DFT results

At the LAK level, Heusler Rh2CuSn (structure optimized with r2SCAN) shows a ballistic conductance per area (across the (001) plane) of 0.588 ×10¹⁵ S/m², a ballistic conductance per area (across the (110) plane) of 0.540 ×10¹⁵ S/m² and a ballistic conductance per area (across the (111) plane) of 0.559 ×10¹⁵ S/m².

According to ωB97M-V without VV10//ωB97X-D3(BJ), gaseous Zn(OiPr)2 (name: diisopropoxozinc) (remark: not checked against measurements) has a mean static electronic polarizability of 15.9 Å³.

At the binary-encounter-Bethe (BEB) theory on Hartree-Fock orbitals with an ωB97M-V threshold level, gaseous PPhCl2 (name: dichloro(phenyl)phosphine) (remark: not checked against measurements) shows an electron-impact ionization rate coefficient (Maxwellian electrons, kT = 2 eV) of 5.5e-16 m³/s, an electron-impact ionization rate coefficient (Maxwellian electrons, kT = 3 eV) of 4.4e-15 m³/s, an electron-impact ionization rate coefficient (Maxwellian electrons, kT = 5 eV) of 2.8e-14 m³/s and an electron-impact ionization rate coefficient (Maxwellian electrons, kT = 10 eV) of 1.5e-13 m³/s.

According to RPBE//rev-vdW-DF2, the reaction Mo(NH)Br3* → Mo(NH)Br2* + Br* on Mo/N-terminated β-Mo2N(001) (remark: the program warned about an electronic state) has an activation barrier from the adsorbed reactant of 0.26 eV.

According to r²SCAN+rVV10, the reaction Si-H + H2 → Si-H + H2 of one molecule with one Si-H bond in hydrogenated amorphous silicon carbonitride (SiCN:H) with 39% H (modelled as Si36N22C28H54) (at one 1.48 Å bond picked as typical, with the attacked Si bonded to 1 H, 1 N and 2 C, and the leaving H to 1 Si, at the transition state) (remark: the glass is a bond-switching model; other bonds change too) has an imaginary wavenumber with the rest of the glass held still of 1148 cm-1, a distance from the attacked Si to the leaving H of 1.76 Å, a distance from the attacked Si to the molecule's attacking H of 1.69 Å, a distance from the molecule's attacking H to the transferred H of 1.17 Å and a distance from the leaving H to the transferred H of 0.95 Å.

At the HSE06 level, Fe substitutional at the Mo site of freestanding single-layer 2H-MoTe2 (remark: a hybrid suits the metal reservoir poorly; not checked against measurements) shows a formation energy when neutral (from bcc Fe and bcc Mo) of 2.19 eV.

According to rev-vdW-DF2, the reaction Cu(P(CH3)3)Cp(g) + 3 AlH3(N(CH3)3)(g) → CuAl2(s) + AlCp(g) + 3 N(CH3)3(g) + P(CH3)3(g) + 9/2 H2(g) (remark: this method missed its lab check, putting depositions too far uphill) has an electronic reaction energy of -0.07 eV, a reaction free energy with each gas at 1 bar (200 °C) of -3.48 eV, a reaction free energy with each gas at 1 bar (300 °C) of -4.13 eV and a reaction free energy with each gas at 1 bar (400 °C) of -4.79 eV.

At the r²SCAN+rVV10 level, the P21/c monoclinic phase of ZrO2 with Ga dopants on 6.25% of cation sites and V co-dopants on 6.25% (stress-free, Zr28Ga2V2O64 SQS supercell, one configuration) shows a density of 5.702 g/cm³ and an effective polar phonon frequency of 332 cm-1.

According to HSE06 on r²SCAN geometries, an O atom (bonded to 2 In and 1 Ga; to 2 In, 1 Ga and 1 Zn without the defect; 3.87 Å from the defect) at interstitial H (charge -1; as H on metal; nearest metals Ga at 1.6 Å, In at 2.6 Å, Zn at 2.7 Å, In at 3.4 Å and Ga at 3.6 Å) in amorphous InGaZnO4 with a low mass density of 4.75 g cm⁻³ (remark: such values missed their lab check; a learned potential made the glass; usually not the lowest form at this charge) has a quadrupole coupling C_Q of ¹⁷O of 4.72 MHz.

At the HSE06 on r²SCAN geometries level, an O atom (bonded to 2 In and 2 Zn; 2.66 Å from the defect) at an O vacancy holding two H (charge 0; as two H on metals; the missing O was bonded to 1 In and 3 Zn; nearest metals Zn at 1.9 Å, Zn at 1.9 Å, In at 2.1 Å, Zn at 2.2 Å and In at 3.6 Å) in amorphous multicomponent oxide with In, Ga and Zn cations in a mole ratio of 5:1:6 (remark: such values missed their lab check; a learned potential made the glass) shows a quadrupole coupling C_Q of ¹⁷O of 1.40 MHz.

According to CCSD(T)//ωB97X-D3(BJ), the gas-phase dissociative ionization e⁻ + GaOBr → GaO⁺ + Br + 2 e⁻ (remark: not checked against measurements) has a thermochemical threshold energy at 0 K of 13.23 eV.

At the r²SCAN+rVV10//rev-vdW-DF2 level, HCl* + O* → OH* + Cl* on an Al/Rh-terminated RhAl(110) slab (remark: the same calculation in rev-vdW-DF2 missed its lab check; no saddle, as the path falls straight to the products; the top lies below the separated reactants or products) shows an energy of the proposed path's top above the separately adsorbed reactants of -0.16 eV.

At the HSE06 on r²SCAN+rVV10 geometries level, an O vacancy at the 180° domain wall on (100) in polar orthorhombic (Pca2₁) ZrO2 (unflipped tetragonal distortion, zero polar-layer shift across the wall, q = +2, defect at x = 0.25, y = 0.75, z = 0.25 of the nonpolar parent cell, 3-fold O site, areal density 1/(51 Å²) on the wall, wall migration with oxygen remaining in the same tetrahedral hole) (remark: not checked against measurements; the defect changes its form as the wall passes; a layer can be half reversed, so the wall's places are only nominal; the wall slides freely from some places; the fixed cell favours places midway through a step; depends on the cell's width; uncorrected for its images' field, which can attract the wall) shows a highest overall climb for the wall to pass the defect (easier direction) of 0.651 eV and a highest overall climb for the wall to pass the defect (harder direction) of 0.662 eV.

According to HSE06-D3(BJ)//r²SCAN+rVV10, the reaction Zn(NMe2)* + F* + HNMe2(g) → Zn(NMe2)2* + HF(g) at a top Zn atom (originally bonded to 4 F and 1 O) on (10-10) surface of fluorinated wurtzite-type ZnO, 11.9 F atoms/nm² (1.34 nm² surface cell) (remark: not checked against measurements; the last uptake includes an O atom's return to its site; the surface is metastable, as it has a lower form) has a reaction energy of the ligand's uptake of 0.22 eV.

At the scalar-relativistic ωB97M-V level, the technetium–iridium neutral-atom pair in isolation (zero of energy at infinitely separated atoms, lowest electronic state obtained) (remark: not checked against measurements) shows an interaction energy (0.8 Å apart) of 673.1 eV, an interaction energy (0.9 Å apart) of 396.6 eV and an interaction energy (1 Å apart) of 236.6 eV.

According to r²SCAN+rVV10//rev-vdW-DF2, the elementary step *HCl → *Cl + *H on the Co/Si-terminated (100) surface of CoSi (remark: not checked against measurements; the slab's lower magnetic state isn't used) has a reaction energy (each species adsorbed separately) of -0.99 eV.